Q: What does r²SCAN+rVV10 give for (dimethylamino)trimethylsilane adsorbed on dried amorphous SiO2 with 1.4 × 10¹⁴ free OH/cm² and strained, exposed surface Si (1.45 nm² cell) (remark: one patch of a glass that a learned potential made; the slab has a lower form)?
A: The minimum N(molecule)–Si(surface) distance is 1.94 Å, the maximum Si-N bond elongation upon adsorption is 7 % and the net charge of the adsorbed molecule by Bader charge analysis is 0.09 e.

Task: estimate the r²SCAN+rVV10 result for tetrakis(dimethylamido)hafnium adsorbed on amorphous Si3N4 with 4.3 F and 4.3 NH per nm² (1.16 nm² cell) (remark: one patch of a glass that a learned potential made; the slab has a lower form).
Answer: minimum N(molecule)–Si(surface) distance 1.96 Å, minimum Hf(molecule)–N(surface) distance 2.38 Å, maximum Hf-N bond elongation upon adsorption 13 % and net charge of the adsorbed molecule by Bader charge analysis 0.04 e